Calculated properties

[PBEsol] magnesium lead iron sulfide MgPb2Fe2S5 [No. 160]: density of states N(E) averaged over approximately EF ± 0.2 eV = 0.734 states/eV per atom, DOS spin polarization near EF = -75.97 %, largest local spin magnetic moment μ_spin = 3.346 μB